Computed values

crystal  space group  case  method  remark  result
C  Fd-3m, No. 227  O on a lattice site (OC)  HSE  -  emission width at 300 K (electron capture at charge +1) 0.54 eV
2H-MoS₂  -  K substitutional on Mo (KMo)  DD-RSH-CAM  not converged with the cell's size; a lower state may be missing  emission width at 300 K (electron capture at charge -1) 0.23 eV
ordered In₀.₁₂₅Al₀.₈₇₅N  Cm, No. 8  K substitutional on In (KIn), chemically ordered alloy  HSE  -  emission width at 300 K (electron capture at charge -1) 0.61 eV
ZrSiO4  I41/amd  interstitial W  HSE  a lower state may be missing; this method missed its lab check on levels  emission width at 300 K (electron capture at charge +3) 0.65 eV
rutile SnO₂  -  Ru substitutional on Sn (RuSn)  HSE  -  emission width at 300 K (electron capture at charge +1) 0.56 eV
3C-SiC  -  Ga substitutional on C (GaC)  HSE  not checked against measurements  emission width at 300 K (hole capture at charge -1) 0.41 eV
α-GeTe  -  B interstitial defect (Bᵢ)  HSE  a lower state may be missing; a charge may not be stable; this method missed its lab check on levels  emission width at 300 K (hole capture at charge -3) 0.19 eV
ferroelectric LiNbO3  R3c  Zr on Li's site  HSE  -  emission width at 300 K (hole capture at charge +2) 0.55 eV
rutile (TiO₂)  -  Mo substitutional on Ti (MoTi)  HSE  -  emission width at 300 K (hole capture at charge +1) 0.71 eV
beta-Ga2O3  C2/m  Ni on Ga's site, on the 4i site with 6 O neighbours at a mean 2.00 Å  HSE  this method missed its lab check on levels  emission width at 300 K (electron capture at charge 0) 0.73 eV
sapphire (Al₂O₃)  -  Ti interstitial defect (Tiᵢ)  DD-RSH-CAM  a lower state may be missing; the guest may have taken a host atom's site; this method missed its lab check on levels  emission width at 300 K (electron capture at charge +4) 0.91 eV
YAl3N4  Cm  Sb on Y's site, an ordered alloy  DD-RSH-CAM  a charge may not be stable  emission width at 300 K (hole capture at charge +1) 0.70 eV